First-principles data

## Pca2_1 Hf0.5Zr0.5O2 (111) slab in vacuum (5 cation layers), polar axis c, Hf and Zr in alternate planes, with 4 HF taken up on each face per 45 Å² cell
PBEsol on r²SCAN+rVV10 geometries results
remark: not checked against measurements; includes the effect of the field from its faces' net charge
surface excess energy per unit area relative to the parent crystal and gaseous HF at 0 K, averaged over both sides: -0.799 J/m^2
total energy referenced to the bulk monoclinic (P21/c) crystal and isolated HF molecules at T = 0 K: -171.1 meV per cation
total-energy change on adsorption per HF added to the pristine slab (negative if stabilizing): -1.522 eV

## isolated slab with 6 metal-atom layers built from bulk P42/nmc ZrO2 in the (001) orientation, indexed on a 3.6 × 3.6 × 5.2 Å cell, with 1 HCl taken up on each face per 26 Å² cell
HSE06 on r²SCAN+rVV10 geometries results
remark: not checked against measurements; the film left that phase as it relaxed, and what it became depends on the search
surface excess energy per unit area relative to the parent crystal and gaseous HCl at 0 K, averaged over both sides: 0.238 J/m^2
total energy referenced to the bulk monoclinic (P21/c) crystal and isolated HCl molecules at T = 0 K: 159.2 meV per cation
total-energy change on adsorption per HCl added to the pristine slab (negative if stabilizing): -1.670 eV

## Pca2_1 HfO2 (001) slab in vacuum (2 cation layers), polar axis c, with 2 × (O replaced by 2 F) on each face per 26 Å² cell, faces named by its polarization as cut
PBEsol on r²SCAN+rVV10 geometries results
remark: not checked against measurements; the film left that phase as it relaxed, and what it became depends on the search
excess energy normalised to surface area, averaged over both sides, taking the crystal and free HF and H2O at 0 K as zero: -1.345 J/m^2
relative energy (references: monoclinic P21/c bulk, free HF and free H2O, 0 K): -1040.2 meV per cation
ΔE_vac (P+ surface minus P− surface): 0.00 eV